Computed values

Nb3PoBr7 (P3m1)
functional: DFT-HSE06
computed energy band gap: 1.43 eV

PdCrTe4 (P2/m)
functional: DFT-HSE06
computed energy band gap: 0.00 eV

Sn3Ge2Te6 (R-3m)
functional: r2SCAN+rVV10
computed energy band gap: 0.00 eV

Pd4AuIn (C2/m)
functional: DFT-HSE06
computed energy band gap: 0.00 eV

Cu2ZnSiTeSe3 (Cm)
functional: DFT-HSE06
computed energy band gap: 1.34 eV

KBi4S6 (Cmcm)
functional: r2SCAN+rVV10
computed energy band gap: 0.00 eV

La2NbN3 (C2/c)
functional: DFT-HSE06
computed energy band gap: 0.00 eV

Ba2Zn2P2O (C2/m)
functional: DFT-HSE06
computed energy band gap: 1.62 eV

ZrPdPtIn (F-43m)
functional: DFT-r2SCAN
computed energy band gap: 0.00 eV

CsUOSe2 (P2_1/m)
functional: DFT-HSE06
computed energy band gap: 2.59 eV

Sc(NH3)(NH2)F2 (P21/c)
functional: DFT-HSE06
computed energy band gap: 6.84 eV

Cs2KScAs2 (Ibam)
functional: DFT-HSE06
computed energy band gap: 1.87 eV